Calculated properties

Within DFT (PBEsol), ordered SnS0.5Se0.5Te [P2] is found to have a ΔE relative to the C2 ordered structure (100% unlike pairs) of -3.829 meV per atom.